Calculated properties

1. ordered MoS1.5Te0.5 (Imm2, No. 44): PBE+D3(BJ) theoretical energy band gap 0.46 eV
2. L11 PtCo: vdW-DF-C09 theoretical energy band gap 0.00 eV [lab value: PtCo (P4/mmm): band gap = 0 eV (metallic, no gap)]